Simulation summary

| Crystal | Space group | Functional | Bulk modulus [GPa] |
|---|---|---|---|
| ZrPtSi | Pnma | DFT (PBEsol) | 200 |